| Crystal | Space group | Theory | Computed bandgap energy [eV] |
|---|---|---|---|
| tetragonal O6PbSn2Sr | I-42m, #121 | LDA | 1.1 |